Simulation summary

oxygen vacancy in amorphous gallium–zinc oxide (Ga:Zn atomic ratio 1:5), averaged over O sites with 1 Ga + 2 Zn neighbours
functional: r2SCAN
remark: a learned potential made the glass; not checked against measurements
energy relative to the mean O site, charge state +2: 0.07 eV

H interstitial in an amorphous In-Zn mixed oxide (In:Zn = 1:1 by moles of metal), averaged over O sites with 2 In + 1 Zn neighbours
functional: r2SCAN
remark: a learned potential made the glass; not checked against measurements
energy relative to the mean O site, charge state +1: -0.24 eV

H interstitial in an amorphous In-Ga mixed oxide (In:Ga = 1:1 by moles of metal), avg. over O positions bonded to 4 In
functional: r2SCAN
remark: a learned potential made the glass; not checked against measurements
energy relative to the mean O site, charge state +1: 0.15 eV

V_O defect in amorphous In-Ga-Zn oxide, In/Ga/Zn = 2/1/2, avg. over O positions bonded to 4 In
functional: r2SCAN
remark: a learned potential made the glass; not checked against measurements
energy relative to the mean O site, charge state +2: 0.40 eV

interstitial H in amorphous In-Ga-Zn-O with an In:Ga:Zn atomic ratio of 2:2:1, mean value for oxygen positions surrounded by 2 In, 1 Ga and 1 Zn
functional: r2SCAN
remark: a learned potential made the glass; not checked against measurements
energy relative to the mean O site, charge state +1: 0.11 eV

interstitial H in amorphous In-Ga-Zn-O with an In:Ga:Zn atomic ratio of 5:1:6, averaged over O sites with 1 In + 2 Zn neighbours
functional: r2SCAN
remark: a learned potential made the glass; not checked against measurements
energy relative to the mean O site, charge state +1: -0.30 eV

H interstitial in an amorphous In-Zn mixed oxide (In:Zn = 1:2 by moles of metal), averaged over O sites with 2 In + 3 Zn neighbours
functional: r2SCAN
remark: a learned potential made the glass; not checked against measurements
energy relative to the mean O site, charge state +1: 0.04 eV

H at an interstitial site in low-density amorphous InGaZnO₄, ρ = 5.24 g cm⁻³, averaged over O sites with 1 In + 2 Ga neighbours
functional: r2SCAN
remark: a learned potential made the glass; not checked against measurements
energy relative to the mean O site, charge state +1: 0.16 eV

V_O defect in amorphous In-Ga-Zn oxide, In/Ga/Zn = 10/1/1, averaged over O sites with 3 In + 1 Ga neighbours
functional: r2SCAN
remark: a learned potential made the glass; not checked against measurements
energy relative to the mean O site, charge state +2: 0.08 eV

V_O defect in amorphous In-Ga-Zn oxide, In/Ga/Zn = 1/3/2, averaged over O sites with 1 In + 2 Ga neighbours
functional: r2SCAN
remark: a learned potential made the glass; not checked against measurements
energy relative to the mean O site, charge state +2: 0.12 eV

H interstitial in an amorphous In-Zn mixed oxide (In:Zn = 1:3 by moles of metal), averaged over O sites with 3 In + 1 Zn neighbours
functional: r2SCAN
remark: a learned potential made the glass; not checked against measurements
energy relative to the mean O site, charge state +1: 0.03 eV

interstitial H in amorphous In-Ga-Zn-O with an In:Ga:Zn atomic ratio of 1:4:1, averaged over O sites with 1 In + 2 Ga neighbours
functional: r2SCAN
remark: a learned potential made the glass; not checked against measurements
energy relative to the mean O site, charge state +1: -0.04 eV

interstitial H in amorphous In-Ga-Zn-O with an In:Ga:Zn atomic ratio of 3:2:1, averaged over O sites with 2 In + 1 Ga neighbours
functional: r2SCAN
remark: a learned potential made the glass; not checked against measurements
energy relative to the mean O site, charge state +1: -0.14 eV

H interstitial in an amorphous Ga-Zn mixed oxide (Ga:Zn = 5:1 by moles of metal), averaged over O sites with 1 Ga + 2 Zn neighbours
functional: r2SCAN
remark: a learned potential made the glass; not checked against measurements
energy relative to the mean O site, charge state +1: -0.46 eV

H interstitial in an amorphous In-Zn mixed oxide (In:Zn = 1:5 by moles of metal), averaged over O sites with 1 In + 3 Zn neighbours
functional: r2SCAN
remark: a learned potential made the glass; not checked against measurements
energy relative to the mean O site, charge state +1: 0.04 eV

V_O defect in amorphous In-Ga-Zn oxide, In/Ga/Zn = 1/2/1, averaged over O sites with 3 In + 1 Ga neighbours
functional: r2SCAN
remark: a learned potential made the glass; not checked against measurements
energy relative to the mean O site, charge state +2: -0.13 eV

oxygen vacancy in amorphous gallium–zinc oxide (Ga:Zn atomic ratio 2:1), averaged over O sites with 2 Ga + 2 Zn neighbours
functional: r2SCAN
remark: a learned potential made the glass; not checked against measurements
energy relative to the mean O site, charge state +2: -0.18 eV

oxygen vacancy in amorphous indium–zinc oxide (In:Zn atomic ratio 5:1), avg. over O positions bonded to 4 In
functional: r2SCAN
remark: a learned potential made the glass; not checked against measurements
energy relative to the mean O site, charge state +2: 0.05 eV

V_O defect in amorphous In-Ga-Zn oxide, In/Ga/Zn = 3/1/1, averaged over O sites with 2 In + 1 Zn neighbours
functional: r2SCAN
remark: a learned potential made the glass; not checked against measurements
energy relative to the mean O site, charge state +2: -0.10 eV

interstitial H in amorphous In-Ga-Zn-O with an In:Ga:Zn atomic ratio of 4:2:3, averaged over O sites with 2 In + 1 Ga neighbours
functional: r2SCAN
remark: a learned potential made the glass; not checked against measurements
energy relative to the mean O site, charge state +1: -0.02 eV

oxygen vacancy in amorphous gallium–zinc oxide (Ga:Zn atomic ratio 1:1), avg. over O positions bonded to 4 Zn
functional: r2SCAN
remark: a learned potential made the glass; not checked against measurements
energy relative to the mean O site, charge state +2: -0.42 eV

V_O defect in amorphous In-Ga-Zn oxide, In/Ga/Zn = 1/1/2, mean value for oxygen positions surrounded by 2 In, 1 Ga and 1 Zn
functional: r2SCAN
remark: a learned potential made the glass; not checked against measurements
energy relative to the mean O site, charge state +2: 0.02 eV

interstitial H in amorphous In-Ga-Zn-O with an In:Ga:Zn atomic ratio of 4:1:1, averaged over O sites with 1 In + 2 Ga neighbours
functional: r2SCAN
remark: a learned potential made the glass; not checked against measurements
energy relative to the mean O site, charge state +1: 0.10 eV